{"formula": "W4SeS7", "sg": "Cm", "case": "(100) plane strained biaxially by -3%", "xc": "r2SCAN+D3(BJ)", "volume [Å³ per atom]": 17.4}
{"formula": "SrB6", "sg": "Pm-3m", "xc": "DFT (r2SCAN)", "shear modulus (Hill average) [GPa]": 119.7, "Young's modulus (Hill average) [GPa]": 284.9, "elastic constant C11 [GPa]": 433.1, "elastic constant C12 [GPa]": 13.44, "elastic constant C44 [GPa]": 80.69, "Poisson's ratio (Hill average)": 0.190}